{"compound": "Mg₂SSe", "space_group": "P-4m2", "method": "GGA-PBE", "bulk modulus B0 [GPa]": 50}
{"compound": "Hg2SSe", "space_group": "P3m1", "method": "GGA-PBEsol", "bulk modulus B0 [GPa]": 55}
{"compound": "Sr5Ge3H", "space_group": "I4/mcm", "method": "PET-OMAD-S (machine-learned potential)", "bulk modulus B0 [GPa]": 32}
{"compound": "CdSc2O4", "space_group": "I-4", "method": "SevenNet-l3i5 (machine-learned potential)", "bulk modulus B0 [GPa]": 68}